hafnium disulphide, atomically thin sheet by DFT (PBE) → in-plane ⟨Y$_{2D}$⟩ 77.64 N/m
PtPdSe2S2, sheet, +0.5% uniaxial strain along a shortest lattice vector by DFT (PBE) → in-plane lateral strain -0.020 %
Hf3ZrSe8 (C2/m), -0.8% biaxial strain in the (100) plane by PBE+D3(BJ) → d$_{max}$ from Se to its first coordination shell 2.678 Å, out-of-plane strain ε$_{⊥}$ for the (100) orientation 0.304 %
tetragonal MoSiC$_{2}$ (P$\bar{4}$m2) by DFT (PBEsol) → lowest q = 0 optical phonon frequency ν$_{opt}$ (minus sign if imaginary) 193.0 cm^-1
rock-salt boron phosphide by PW91 (remark: doubtful: it includes the strain energy of another functional's geometry) → relative energy vs. the sphalerite-type polymorph 1096 meV/atom
CuAu-type InGaAs$_{2}$, 3 GPa by DFT-LDA → lowest q = 0 optical phonon frequency ν$_{opt}$ (minus sign if imaginary) 44.53 cm^-1
tetragonal zinc indium selenide (I$\bar{4}$), ε$_{biax}$ = +2% in the (001) plane by DFT (PBE) → theoretical direct gap E$_{g}$,dir 0.961 eV; vs lab value: unstrained ZnIn2Se4 (thiogallate, I-4): smallest direct gap = 1.82 eV (300 K, optical)
orthorhombic SiGe (Imm2), ε$_{biax}$ = -0.75% in the (100) plane by DFT (PBEsol) → d$_{max}$ from Ge to its first coordination shell 2.447 Å, out-of-plane strain ε$_{⊥}$ for the (100) orientation 0.396 %
AlBN2 (P3m1) by HSE06@PBE → theoretical band-gap energy 5.6 eV
tetragonal NaCa$_{2}$Nb$_{3}$O$_{10}$ (P4/mmm) by r2SCAN meta-GGA → E$_{form}$ -2.9 eV/atom
trigonal PbTiNAs (P3m1) by PET-OMat-S (machine-learned potential) → cell volume per atom 20 Å³/atom
silicon-XII by r2SCAN meta-GGA → VRH shear modulus G 73.20 GPa, Hill-averaged Young's modulus 171.8 GPa, energy relative to the Cmcm phase 86.68 meV/atom, VRH Poisson's ratio 0.174, calculated Vickers hardness (empirical relation) 11.05 GPa, polycrystalline P-wave velocity 8.489 km/s; vs lab value: Si (Fd-3m): shear modulus = 68.1 GPa (Voigt average of single-crystal constants), Young's modulus = 160 GPa (300 K, nominal value); Si (cubic, Fd-3m): longitudinal speed of sound = 9 km/s; Si (diamond cubic, Fd-3m): Poisson's ratio = 0.28 (300 K, (100) orientation); Si (diamond, Fd-3m): Knoop hardness = 1150 kgf/mm², or 11.28 GPa (300 K)